First-principles data

trigonal PbB2O3F2 (#157) was studied in r²SCAN, where its formation energy equals -2.60 eV per atom.
Within r²SCAN, tetragonal HfTiAs (#139) is found to have a formation energy of -0.99 eV per atom.
Within r²SCAN, monoclinic BaSc2O4 (#15) is found to have a formation energy of -3.60 eV per atom.
Within r²SCAN, monoclinic CuFeF6 (#11) is found to have a formation energy of -2.15 eV per atom.